First-principles data

Formula & System & Functional & Remark & ΔΔE_ads vs. clean surface (positive = weaker binding) [eV] \\
\hline
HCl adsorbed on Al-terminated RuAl(100) precovered with 5.6 Cl per nm² & 1.07 nm² cell & r²SCAN+rVV10//rev-vdW-DF2 & the same calculation in rev-vdW-DF2 missed its lab check on clean surfaces; an adsorbed state may be short-lived; the search may have missed a lower arrangement of the layer; it binds differently on the clean surface & -0.54 \\
HCO adsorbed on Ru(0001) precovered with 1.3 (Cp) per nm² & 1.59 nm² cell & optB88-vdW//rev-vdW-DF2 & the same calculation in rev-vdW-DF2 missed its lab check on clean surfaces; an adsorbed state may be short-lived; the clean surface's cell may differ in width & -0.06 \\
SiH$_3$N(CH$_3$)$_2$* on Si-terminated RhSi(011) (MnP prototype, b < a < c) at a preadsorbed Cl coverage of 7.6 nm⁻² & 1.58 nm² surface supercell & r²SCAN+rVV10//rev-vdW-DF2 & the same calculation in rev-vdW-DF2 missed its lab check on clean surfaces; the layer rearranges into a higher form than its reference, and a lower one may exist; an adsorbed state may be short-lived; it may split as it lands & 0.85 \\
WOF$_3$(ads) on Si-terminated t-WSi$_2$(112) (O precoverage = 12.9 nm⁻²) & 1.24 nm² surface supercell & r²SCAN+rVV10//rev-vdW-DF2 & the same calculation in rev-vdW-DF2 missed its lab check on clean surfaces; the surface itself rearranges; the layer rearranges into a higher form than its reference, and a lower one may exist; an adsorbed state may be short-lived; may include a further rebuilding of the surface & 0.79 \\
H$_2$ coadsorbed with acac on Mo(110) (acac preadsorbed at 1.7 nm⁻²) & 1.75 nm² cell, acac: acetylacetonate & rev-vdW-DF2 & this method missed its lab check on clean surfaces; it may split as it lands; the search may have missed a lower arrangement of the layer; the clean surface's cell may differ in width & -0.02 \\
RhH(CO)$_4$ on CO/Rh(111) at a precoverage of 6.0 CO/nm² & 1.01 nm² surface supercell & rev-vdW-DF2 & this method missed its lab check on clean surfaces; a ligand is bound by another atom than usual; an adsorbed state may be short-lived; it may split as it lands; a bond is so stretched that an adsorbate may be little more than its pieces; it binds differently on the clean surface & 0.54 \\
TaCl$_5$ adsorbed on a silicon-terminated TaSi$_2$(10$\bar{1}$2) slab precovered with 6.5 iodine atoms per nm² & 1.53 nm² surface supercell & RPBE//rev-vdW-DF2 & the same calculation in rev-vdW-DF2 missed its lab check on clean surfaces; the surface itself rearranges; an adsorbed state may be short-lived; the search may have missed a lower arrangement of the layer; the clean surface was searched harder than the layer; it binds differently on the clean surface & 0.49 \\
Co(NO) adsorbed on the O-precovered (11.0 nm⁻²), Al/Co-terminated CoAl(110) surface & 0.91 nm² surface supercell & RPBE//rev-vdW-DF2 & the same calculation in rev-vdW-DF2 missed its lab check on clean surfaces; may include the slab's own magnetism; it binds differently on the clean surface & 0.24 \\
SiH4 adsorbed on Si-terminated IrSi(011) (axes b < a < c) precovered with 2.5 CH2CHCH2 per nm² & 1.57 nm² surface supercell & rev-vdW-DF2 & this method missed its lab check on clean surfaces; an adsorbed state may be short-lived & 0.00 \\
atomic I adsorbed on Co/Si-terminated CoSi(100) precovered with 2.6 acac per nm² & 1.56 nm² cell, acac: acetylacetonate & rev-vdW-DF2 & this method missed its lab check on clean surfaces; the layer rearranges into a higher form than its reference, and a lower one may exist; the clean surface's cell may differ in width & 0.47 \\
H$_2$ adsorbed on (110)-oriented, Al/Ir-terminated IrAl after prior adsorption of 8.8 CH$_3$ per nm² & 1.02 nm² surface supercell & r²SCAN+rVV10//rev-vdW-DF2 & the same calculation in rev-vdW-DF2 missed its lab check on clean surfaces; it may split as it lands & -0.01 \\
Cu(acac)2 adsorbed on Al-terminated θ-CuAl2(001) precovered with 16.4 H per nm² & 1.83 nm² cell, acac: acetylacetonate & RPBE//rev-vdW-DF2 & the same calculation in rev-vdW-DF2 missed its lab check on clean surfaces; the surface itself rearranges; the layer rearranges into a higher form than its reference, and a lower one may exist; it may split as it lands; may include a further rebuilding of the surface; the clean surface was searched harder than the layer; it binds differently on the clean surface & 1.11 \\
SiHI$_2$ on NiSi(111) with mixed Ni/Si termination and an iPr-amd precoverage of 1.3 per nm² & 1.54 nm² cell, iPr-amd: N,N'-diisopropylacetamidinate & r²SCAN+rVV10//rev-vdW-DF2 & the same calculation in rev-vdW-DF2 missed its lab check on clean surfaces; an adsorbed state may be short-lived; the clean surface's cell may differ in width & 0.15 \\
O$_3$ on O-precovered Ir(211) (9.1 O/nm²) & 1.09 nm² surface supercell & RPBE//rev-vdW-DF2 & the same calculation in rev-vdW-DF2 missed its lab check on clean surfaces; the layer rearranges into a higher form than its reference, and a lower one may exist; an adsorbed state may be short-lived; it may split as it lands; a stray imaginary mode, so a lower structure may lie near; the layer has a lower arrangement that the search missed; the search may have missed a lower arrangement of the layer & 2.90 \\
AlH(CH3) adsorbed on Al/Rh-terminated RhAl(110) precovered with 5.9 Cl per nm² & 1.01 nm² cell & optB88-vdW//rev-vdW-DF2 & the same calculation in rev-vdW-DF2 missed its lab check on clean surfaces; a bond is so stretched that an adsorbate may be little more than its pieces & -0.07 \\
Ti(N(CH3)2)3Cp adsorbed on Si-terminated C54-TiSi2(111) precovered with 2.8 (Cp) per nm² & 1.82 nm² cell & r²SCAN+rVV10//rev-vdW-DF2 & the same calculation in rev-vdW-DF2 missed its lab check on clean surfaces; it binds differently on the clean surface & 0.59 \\